DFT results

crystal; space group; system; functional; remark; result
monoclinic HfO2; P21/c; Si on Hf's site next to interstitial F, charge -1, C1 symmetry, local vibrational mode: the highest of 4, shared by the defect's Si and F; PBEsol at r²SCAN's lattice; its lab check passed, but had no case like this; harmonic wavenumber 1055 cm-1
AlN(101̄0) with 1 ML NH₂ atop surface Al and 1 ML H atop surface N (one per site); -; band of the free N-H stretch of hydrogen-bonded NH2 bonded to Al (one mode per cell) at the reacting site after the step N-H* + HfCl4 → N-HfCl3* + HCl, slab model with a cell area of 0.9 nm²; HSE06-D3(BJ); the product may have lower forms; harmonic wavenumber 3621 cm-1
(2×1) reconstruction of clean Si(001); -; "band of the Si-H stretch of SiH3 bonded to Si (the lower in wavenumber of 2 such; one mode per cell) at the reacting site after the step Si2H6(g) → Si2H5* + H* (at the two atoms of one dimer (bare Si and bare C)), slab model with a cell area of 2.4 nm²"; r²SCAN+rVV10; the product may have lower forms; "harmonic wavenumber 2077 cm-1; anharmonic wavenumber (Morse estimate) 1986 cm-1; harmonic wavenumber with D in place of H 1491 cm-1"
β-Si₃N₄(0001) (NH₂: 6.0 nm⁻², NH: 6.0 nm⁻²); -; band of the antisymmetric deformation of CH3 bonded to C (2 modes per cell) at the reacting site after the step N-H* + Si(nPr)Cl3 → N-Si(nPr)Cl2* + HCl, slab model with a cell area of 1.5 nm²; GGA-PBEsol; "such values missed their lab check in r2SCAN+rVV10; the product may have lower forms"; harmonic wavenumber (intensity-weighted mean) 1422 cm-1
quartz (O₂Si); #154; complex formed by carbon incorporated on the silicon sublattice and an interstitial potassium atom, charge +1, C1 symmetry, local vibrational mode: the 2nd highest of 4, in a phonon gap; RPBE at r²SCAN's lattice; "its lab check passed, but had no case like this; may depend on the cell's size and k-points"; harmonic wavenumber 928 cm-1
monoclinic HfO₄Zr; #7; complex formed by gallium incorporated on the hafnium sublattice and nitrogen incorporated on the oxygen sublattice, polar orthorhombic phase, Hf and Zr in alternate (001) planes, charge +2, at a 4-fold site of O, C1 symmetry, local vibrational mode: the only one; r²SCAN; its lab check passed, but had no case like this; "harmonic wavenumber 945 cm-1; harmonic wavenumber (¹⁵N in place of ¹⁴N at the defect's N) 926 cm-1; harmonic wavenumber (¹⁸O in place of ¹⁶O at an O 1.43 Å from the defect's N) 932 cm-1"
hydroxylated α-Al2O3(1-102), with 4.1 terminal OH and 4.1 bridging OH per nm²; -; "band of the bend of OH bonded to three Al (the lower in wavenumber of 2 such; 5 modes per cell), 1.2 nm² cell"; rev-vdW-DF2; such values missed their lab check in r2SCAN+rVV10; harmonic wavenumber (intensity-weighted mean) 1087 cm-1
alpha-GaN; -; complex formed by boron incorporated on the gallium sublattice and fluorine incorporated on the nitrogen sublattice, charge +2, Cs symmetry, local vibrational mode: the 2nd highest of 9; PBEsol at r²SCAN's lattice; -; harmonic wavenumber 926 cm-1